DFT results

[HSE06] barium titanium selenide(112̄0) surface (P3m1, No. 156), 6.8 Å film: ionization energy = 5.5 eV
[HSE06] InO₃Sb(112̄0) surface (R3m, No. 160), 8.9 Å film: ionization energy = 7.8 eV
[SOGGA] AcBrFI, Cl_F in a sheet, 1 in 9: ionization energy = 6.8 eV
[WC] IrO₄Sc(001) surface (P2₁/c, No. 14), 3.5 Å film: ionization energy = 6.1 eV
[r2SCAN] Br₂Cl₄Cs₂Te(100) surface (I4/mmm, No. 139), 15.1 Å film: ionization energy = 6.5 eV
[HSE06] GeKTe₃(001) surface (P1̄, No. 2), 13.0 Å film: ionization energy = 4.0 eV
[HSEsol] ferroelectric orthorhombic zirconium dioxide(110) surface, 7.3 Å film: ionization energy = 6.8 eV
[rVV10] BiIn2Sb3Te9 (Cm), sheet, 2 layers: ionization energy = 5.2 eV